Calculated properties

HSE06 gives a (110)-oriented IrV₃ surface (space group Fm3̄m) (d_slab = 8.4 Å) (remark: doubtful: it includes the strain energy of another functional's geometry) a γ_surf of 3.18 J/m2.

r²SCAN predicts that a (001)-oriented Ti₅Se₄ surface (space group I4/m) (d_slab = 5.1 Å) has a γ_surf of 1.24 J/m2.

r²SCAN predicts that the (001) surface of TiTaSn (space group I4/mmm) (7.3 Å film) has a γ_surf of 0.92 J/m2.

WC gives the (001) facet of lead polonide (PbPo) (space group Fm3̄m) (d_slab = 6.6 Å) (remark: doubtful: it includes the strain energy of another functional's geometry) a γ_surf of 0.16 J/m2.

HSE06 gives a (100)-oriented PdTa₈ surface (space group I4/mmm) (d_slab = 14.4 Å) (remark: doubtful: it includes the strain energy of another functional's geometry) a γ_surf of 3.36 J/m2.

PBEsol gives the (110) surface of HfFe2Ge (space group Fm-3m) (8.4 Å film) a γ_surf of 2.30 J/m2.

HSE06 gives a (112̄0)-oriented Ta₄C₂SbAs surface (space group P6̄m2) (d_slab = 8.3 Å) (remark: doubtful: it includes the strain energy of another functional's geometry) a γ_surf of 2.29 J/m2.

HSEsol predicts that the (0001) surface of D024 TiPt3 (space group P63/mmc) (11.2 Å film) (remark: doubtful: it includes the strain energy of another functional's geometry) has a γ_surf of 2.32 J/m2.

HISS+SOC gives a (001)-oriented AgScSrTe₃ surface (space group P2₁/m) (d_slab = 9.5 Å) (remark: doubtful: it includes the strain energy of another functional's geometry) a γ_surf of 0.29 J/m2.

PBEsol predicts that a (101̄0)-oriented Mo₇Ta surface (space group R3̄m) (d_slab = 6.4 Å) has a γ_surf of 3.45 J/m2.

PBEsol gives a (112̄0)-oriented Cu₂AgCo surface (space group R3m) (d_slab = 6.5 Å) a γ_surf of 1.55 J/m2.

PBEsol predicts that a (100)-oriented Cu₂CeSi₂ surface (space group I4/mmm) (d_slab = 4.0 Å) has a γ_surf of 1.79 J/m2.